BeGePAs in No. 9 by MS-PBEl -> hole conductivity effective mass (directional harmonic mean) 0.245 m_0
K4NaAg3O4 in I-42m by GGA-PBEsol (remark: doubtful) -> hole conductivity effective mass (directional harmonic mean) 1.942 m_0
Hg2BeMgTe4 in No. 121 by EV93 -> hole conductivity effective mass (directional harmonic mean) 0.217 m_0
TaBiSr2O6 in No. 12 by r²SCAN -> hole conductivity effective mass (directional harmonic mean) 0.490 m_0, highest Γ-point phonon frequency of the simulation cell 767.9 1/cm
Sn2Ti2TeS3Se4 in No. 1 by GGA-PBEsol (remark: doubtful) -> hole conductivity effective mass (directional harmonic mean) 0.596 m_0
V2HfO4 in No. 74 by GGA-PBEsol -> hole conductivity effective mass (directional harmonic mean) 0.539 m_0, arithmetic mean of the Voigt and Reuss shear moduli 72.53 GPa, Young's modulus (Voigt–Reuss–Hill average) 197.0 GPa, largest on-site spin moment 1.737 μ_B, ν_H 0.358
TlK2CsF4 in No. 8 by GGA-PBEsol -> hole conductivity effective mass (directional harmonic mean) 0.777 m_0, arithmetic mean of the Voigt and Reuss shear moduli 8.35 GPa, Young's modulus (Voigt–Reuss–Hill average) 22.48 GPa, highest Γ-point phonon frequency of the simulation cell 223.6 1/cm, energy of mixing ΔE_mix (reference states: Cs3TlF4 and K3TlF4, both in space group R3m) 32.69 meV atom⁻¹, ν_H 0.347
Al4In3P7 in No. 160 by r²SCAN -> hole conductivity effective mass (directional harmonic mean) 0.318 m_0
Ba3CaS4 in Cmmm by GLLB-SC (remark: doubtful) -> hole conductivity effective mass (directional harmonic mean) 0.662 m_0
AlGaSb2 in No. 25 by GGA-PBEsol -> hole conductivity effective mass (directional harmonic mean) 0.096 m_0, arithmetic mean of the Voigt and Reuss shear moduli 30.04 GPa, Young's modulus (Voigt–Reuss–Hill average) 75.80 GPa, ν_H 0.262, estimated Vickers hardness (empirical correlation) 4.537 GPa; vs experiment: Al0.5Ga0.5Sb (alloy, F-43m): Knoop hardness 335 kgf/mm² (polycrystal)
Al2CuAuO4 in No. 187 by TASK -> hole conductivity effective mass (directional harmonic mean) 0.480 m_0
KCsSe in No. 131 by mBEEF -> hole conductivity effective mass (directional harmonic mean) 2.241 m_0